{"compound": "BaCuCmO2(BO3)", "space_group": "P4bm", "method": "r2SCAN meta-GGA", "sizes of spin moments (with spin-orbit coupling, Cu) [μB]": 0.51, "sizes of spin moments (with spin-orbit coupling, Cm) [μB]": 6.33}
{"compound": "intermetallic BaPdCuSn2", "space_group": "I-4m2", "method": "r2SCAN meta-GGA", "states at the Fermi level per eV per atom of its element (Ba 5d)": 0.63, "states at the Fermi level per eV per atom of its element (Pd 4d)": 0.29, "states at the Fermi level per eV per atom of its element (Cu 3d)": 0.13, "states at the Fermi level per eV per atom of its element (Sn 5s)": 0.053, "states at the Fermi level per eV per atom of its element (Sn 5p)": 0.62}
{"compound": "lead indium fluoride (PbInF4)", "space_group": "P-1", "method": "r2SCAN meta-GGA", "electron effective mass [m_e]": 0.94}
{"compound": "Al4SiC4", "space_group": "P63mc", "method": "r2SCAN meta-GGA", "elastic constant (C11) [GPa]": 382, "elastic constant (C12) [GPa]": 120, "elastic constant (C13) [GPa]": 53.6, "elastic constant (C33) [GPa]": 403, "elastic constant (C44) [GPa]": 121}